Calculations on CuIn2SnO6 (P-6m2) with r2SCAN meta-GGA yield an a-axis lattice constant of 3.537 Å, a c-axis lattice parameter of 11.58 Å, a density of 6.719 g/cm3, an average nearest-neighbor distance of 2.014 Å, a shortest O–neighbor distance in the first coordination shell of 1.925 Å and a d_max from O to its first coordination shell of 2.042 Å.
Calculations on Co2InSb (P21) with r2SCAN meta-GGA yield an a-axis lattice constant of 4.963 Å, a b-axis length of 4.949 Å, a c-axis lattice parameter of 5.017 Å, a density of 9.569 g/cm3, an average nearest-neighbor distance of 2.527 Å and a β (conventional cell) of 93.50 deg.
Calculations on ordered In0.5Al0.5ScO3 (R3) with DFT-LDA yield an a-axis lattice constant of 5.162 Å, a c-axis lattice parameter of 13.84 Å, a density of 5.111 g/cm3, an average nearest-neighbor distance of 1.956 Å, a shortest Sc–neighbor distance in the first coordination shell of 2.015 Å and a d_max from Sc to its first coordination shell of 2.171 Å.
Calculations on ScB5N6 (R32) (at 1.5 GPa) with PBE+D3(BJ) yield an a-axis lattice constant of 4.618 Å, a c-axis lattice parameter of 17.83 Å, a density of 2.769 g/cm3, an average nearest-neighbor distance of 1.506 Å, a shortest N–neighbor distance in the first coordination shell of 1.381 Å and a d_max from N to its first coordination shell of 1.541 Å.
With DFT (PBEsol), we obtain for Li4NbO4 (I4/m) (at 12 GPa) an a-axis lattice constant of 7.329 Å, a c-axis lattice parameter of 3.138 Å, a density of 3.639 g/cm3, an average nearest-neighbor distance of 1.832 Å, a shortest O–neighbor distance in the first coordination shell of 1.822 Å and a d_max from O to its first coordination shell of 1.998 Å.
With DFT (PBE), we obtain for Ga2AlAs2Sb (Cm) (-1.5% uniaxial strain along [001]) an a-axis lattice constant of 13.84 Å, a b-axis length of 4.194 Å, a c-axis lattice parameter of 5.799 Å, a density of 4.758 g/cm3, an average nearest-neighbor distance of 2.511 Å and a shortest Ga–neighbor distance in the first coordination shell of 2.492 Å.
Calculations on Ag3Al5 (P4/mmm) (+2% biaxial strain in the (001) plane) with r2SCAN meta-GGA yield an a-axis lattice constant of 4.129 Å, a c-axis lattice parameter of 7.959 Å, a density of 5.612 g/cm3, an average nearest-neighbor distance of 2.862 Å, a shortest Al–neighbor distance in the first coordination shell of 2.857 Å and a d_max from Al to its first coordination shell of 2.920 Å.
Calculations on ordered In0.5Ga0.25Al0.25N (Cm) with DFT (PBEsol) yield an a-axis lattice constant of 12.33 Å, a b-axis length of 3.326 Å, a c-axis lattice parameter of 11.61 Å, a density of 6.076 g/cm3, an average nearest-neighbor distance of 1.976 Å and a β (conventional cell) of 118.6 deg.
With DFT (PBE), we obtain for ordered Cd0.5Hg0.5S0.5Te0.5 (P2) (+1.5% biaxial strain in the (100) plane) an a-axis lattice constant of 7.696 Å, a b-axis length of 4.408 Å, a c-axis lattice parameter of 10.18 Å, a density of 6.823 g/cm3, an average nearest-neighbor distance of 2.645 Å and a shortest Cd–neighbor distance in the first coordination shell of 2.539 Å.
Calculations on TiZr2NbSi4 (Pmmm) (+2.4% biaxial strain in the (001) plane) with DFT (PBEsol) yield an a-axis lattice constant of 3.808 Å, a b-axis length of 4.679 Å, a c-axis lattice parameter of 7.421 Å, a density of 5.470 g/cm3, an average nearest-neighbor distance of 2.627 Å and a shortest Si–neighbor distance in the first coordination shell of 2.579 Å.
Calculations on SnGeSi2O8 (Immm) with r2SCAN meta-GGA yield an a-axis lattice constant of 5.736 Å, a b-axis length of 6.135 Å, a c-axis lattice parameter of 6.298 Å, a density of 5.627 g/cm3, an average nearest-neighbor distance of 1.821 Å and a shortest Ge–neighbor distance in the first coordination shell of 1.863 Å.
With DFT (PBE), we obtain for CoCuSi2 (Pmn21) (-1.5% biaxial strain in the (100) plane) an a-axis lattice constant of 3.483 Å, a b-axis length of 5.095 Å, a c-axis lattice parameter of 5.577 Å, a density of 5.994 g/cm3, an average nearest-neighbor distance of 2.286 Å and a shortest Cu–neighbor distance in the first coordination shell of 2.272 Å.